Simulation summary

We ran HSE06+BSE on Li$_{7}$TaO$_{6}$ (R3) (+2.4% biaxial strain in the (0001) plane, other dimensions held) and found that its E$_{b}$ (lowest direct exciton) is 1.903 eV, its E$_{X}$ (lowest bright state) is 4.197 eV and its n at 589 nm including e–h interaction is 2.003.

When SnGeO4 (Pmmm) (+1.5% uniaxial strain along [100]) is calculated with GGA-PBEsol, the calculated lowest direct bandgap is 0.619 eV.

We ran PBEsol+DMFT on Sr2Rh3Zn (R-3m) and found that its calculated energy band gap is 0.00 eV.

When rock-salt MgS (Fm-3m) is calculated with r²SCAN, the isotropic shear modulus μ (Hill approximation) is 58.08 GPa, the isotropic Young's modulus in the Voigt–Reuss–Hill (VRH) scheme is 140.5 GPa, the energy relative to the P42/mnm phase is -49.76 meV per atom, the Hill-averaged Poisson ratio is 0.210 and the polycrystalline longitudinal elastic wave velocity v$_{l}$ is 7.695 km s⁻¹.

When SnTa$_{2}$S$_{4}$Se$_{2}$ (C2/m) is calculated with HISS, the calculated energy band gap is 0.00 eV.

When Ga$_{2}$Al$_{5}$P$_{7}$ (Imm2) is calculated with r²SCAN, the directional harmonic mean hole mass ⟨1/m$_{h}$*⟩⁻¹ is 0.372 m₀.

We ran r²SCAN on MgSc2In (Fm-3m) and found that its lattice constant a is 7.100 Å, its ρ$_{calc}$ is 4.251 g/cm^3 and its mean NN distance is 3.074 Å.

When Na$_{2}$YBiTeSe$_{3}$ (Pm) is calculated with GGA-PBEsol (remark: doubtful), the conduction-band effective mass is 0.21 m₀.

Experimentally, ZnO0.5S0.5 (alloy) has a band gap of 2.6 eV (films by pulsed laser deposition and ALD). When Zn2OS (Pmmn) is calculated with GW (G0W0 from r2SCAN), the calculated energy band gap is 2.36 eV.

We ran HSE on Sr2Bi2O2Se3 (C2/m) and found that its enthalpy of formation is -1.57 eV per atom.

When ZnIn2TiO6 (R3) (-1.5% uniaxial strain along [0001]) is calculated with HSE, the calculated lowest direct bandgap is 4.220 eV.

When CdSc4P4S (R3m) is calculated with PET-OMAD-S (machine-learned potential), the c$_{44}$ is 6.04 GPa, the Hill-averaged Poisson ratio is 0.454, the polycrystalline longitudinal elastic wave velocity v$_{l}$ is 5.187 km s⁻¹, the isotropic aggregate V$_{S}$ is 1.511 km s⁻¹ and the θ$_{D}$^el is 175.0 K.

When Zr2CuB2 (Cmmm, #65) is calculated with HSE (remark: doubtful: it includes the strain energy of another functional's geometry), the enthalpy of formation is -0.67 eV per atom.

When WO3 (Pm-3m) (+2.25% shear strain between [001] and [110]) is calculated with HSE (remark: without LO-TO splitting), the ω$_{max}$(Γ) is 589 cm⁻¹.

When PbAl$_{2}$HfSe$_{6}$ (R$\bar{3}$) is calculated with LAK, the mean atomic volume is 27.5 Å³/atom.

When CdHgZn$_{2}$S$_{4}$ (R3m) (-4.5% uniaxial strain along [11-20]) is calculated with DD-r2SCANH, the calculated energy band gap is 1.84 eV.

When Rh2Ni2Mg3In (Fmmm) (+1.5% biaxial strain in the (100) plane) is calculated with GGA-PBEsol (remark: without LO-TO splitting), the ω$_{max}$(Γ) is 332 cm⁻¹.

When scheelite-type ScVO$_{4}$ is calculated with HSE, the enthalpy of formation is -2.97 eV per atom.

We ran MACE-MPA-0 (machine-learned potential) on PdNiP (P$\bar{6}$2m) and found that its lowest zone-center optical phonon frequency (negative if imaginary) is 82.19 cm⁻¹.

When Zr$_{3}$S$_{3}$Se$_{2}$Te (Cm) (-1.5% biaxial strain in the (001) plane) is calculated with OFR2, the calculated energy band gap is 0.00 eV.

We ran HSE on SnSi$_{3}$ (C2/m) and found that its calculated lowest direct bandgap is 0.789 eV.

We ran HSE on Ga$_{2}$Al$_{4}$N$_{3}$As$_{3}$ (Cm) (+1.6% uniaxial strain along [100]) (remark: doubtful: this method may have relaxed the cell to another structure than the given one) and found that its calculated energy band gap is 0.69 eV.

When Fe$_{6}$BSi$_{2}$ (P$\bar{6}$2m) is calculated with r²SCAN, the enthalpy of formation is -0.27 eV per atom.

When SrCa4O5 (C2/m) (+1.6% biaxial strain in the (001) plane, other dimensions held) is calculated with GGA-PBEsol (remark: doubtful: two programs disagree under PBEsol), the E$_{strain}$ is 5.789 meV per atom.